Within r²SCAN molecular dynamics, one impact of a neutral 25 eV Xe atom on a-SiO2 surface with 4.1 Si-CH3 moieties per nm² (impact along the surface normal, b = 0.98 Å relative to H 1.2 Å above the top and b = 1.54 Å relative to H 1.4 Å above the top, slab at 0 K, depths from the host's highest atom, sign negative above it) (remark: one trajectory, not a mean; a learned potential made the glass) is found to have a projectile depth d(t = 77.5 fs) of -0.57 Å, a projectile depth d(t = 226.7 fs) of 2.11 Å, a projectile depth d(t = 437.9 fs) of 2.81 Å, a projectile depth d(t = 639.8 fs) of 1.21 Å and a projectile depth d(t = 882.4 fs) of -0.62 Å. One impact of a neutral 25 eV Ar atom on F/Si(100) at a coverage of 16.9 atoms/nm² (starting from the clean p(2×2) buckled-dimer surface) (normal incidence (θ = 0°), target point 0.1 Å from the highest Si atom, passing 1.43 Å from F 0.7 Å above the top and 1.53 Å from F 0.7 Å above the top, slab held at 0 K, depth below the uppermost host atom (negative values above it)) was studied in r²SCAN molecular dynamics (remark: one trajectory, not a mean), where its projectile depth d(t = 1.2 fs) equals -3.75 Å, its projectile depth d(t = 7.1 fs) equals -3.10 Å, its projectile depth d(t = 13 fs) equals -2.46 Å, its projectile depth d(t = 20.4 fs) equals -1.75 Å, its projectile depth d(t = 24.6 fs) equals -1.48 Å and its projectile depth d(t = 50.2 fs) equals -1.62 Å.